First-principles data

gamma''-NbNi3 in I4/mmm; GGA-PBEsol; density of states within about 0.2 eV of the Fermi level 0.416 states/eV per atom; mean Fermi velocity 4.033 10⁵ m/s; Drude plasma energy (mean over directions) 4.204 eV; Drude plasma energy (in the basal plane) 4.540 eV; Drude plasma energy (along c) 3.435 eV; resistivity times mean free path, ρλ (mean over directions) 13.22 10⁻¹⁶ Ω m²
TiBiSe2 in P-6m2; r²SCAN (remark: doubtful); density of states within about 0.2 eV of the Fermi level 0.318 states/eV per atom
NbPt3 in Pm-3m, No. 221, +1% biaxial strain in (001), no Poisson relaxation; LDA; density of states within about 0.2 eV of the Fermi level 1.409 states/eV per atom; mean Fermi velocity 2.291 10⁵ m/s
In2BiSe in R-3m, No. 166; MS-B86bl; density of states within about 0.2 eV of the Fermi level 0.393 states/eV per atom; mean Fermi velocity 8.978 10⁵ m/s
Hf2B3C in Imm2, No. 44; r2SCAN+SOC; density of states within about 0.2 eV of the Fermi level 0.274 states/eV per atom
AlB3P2As2 in P3m1, No. 156, biaxially strained by -1% in the (0001) plane; WC+SOC; density of states within about 0.2 eV of the Fermi level 0.191 states/eV per atom
ZrAuAg2 in I4/mmm; HISS; density of states within about 0.2 eV of the Fermi level 0.429 states/eV per atom; mean Fermi velocity 5.395 10⁵ m/s
TiW2C2 in Immm, No. 71; LDA; density of states within about 0.2 eV of the Fermi level 0.398 states/eV per atom
TiPd7 in Fm-3m, No. 225; optB86b-vdW; density of states within about 0.2 eV of the Fermi level 1.115 states/eV per atom
NbWRuC in P-6m2, No. 187; OFR2; density of states within about 0.2 eV of the Fermi level 0.565 states/eV per atom
Co4HfNbSi4 in Cmmm; rSCAN; density of states within about 0.2 eV of the Fermi level 0.428 states/eV per atom
GaSe (gallium monoselenide) in P6_3/mmc, No. 194; r2SCAN+D3(BJ); density of states within about 0.2 eV of the Fermi level 0.344 states/eV per atom; mean Fermi velocity 7.317 10⁵ m/s; energy relative to the R-3m structure 347.0 meV/atom